Pd₈B₂Sb (C2/m) by r2SCAN meta-GGA => electric field gradient Vzz at B 0.29 ×10²¹ V/m², B-site field-gradient asymmetry parameter 0.37, magnitude of CQ(B) 0.282 MHz, highest zero-field quadrupole resonance frequency of the B nuclei 0.144 MHz, electric field gradient Vzz at Sb 7.88 ×10²¹ V/m², Sb-site field-gradient asymmetry parameter 0.72
C14H11ClF3N (P-1) by r²SCAN+rVV10 => electric field gradient Vzz at N 1.96 ×10²¹ V/m², N-site field-gradient asymmetry parameter 0.35, magnitude of CQ(N) 0.971 MHz, highest zero-field quadrupole resonance frequency of the N nuclei 0.813 MHz, electric field gradient Vzz at Cl -0.79 ×10²¹ V/m², Cl-site field-gradient asymmetry parameter 0.44
Sr2Cr2O5N (P4/mmm) by r²SCAN+U => electric field gradient Vzz at Cr -5.10 ×10²¹ V/m², Cr-site field-gradient asymmetry parameter 0.27, magnitude of CQ(Cr) 18.5 MHz, highest zero-field quadrupole resonance frequency of the Cr nuclei 9.36 MHz, electric field gradient Vzz at N -4.52 ×10²¹ V/m², N-site field-gradient asymmetry parameter 0.30
LiSnF3 (R3m) by r2SCAN meta-GGA => electric field gradient Vzz at F 5.70 ×10²¹ V/m², F-site field-gradient asymmetry parameter 0.13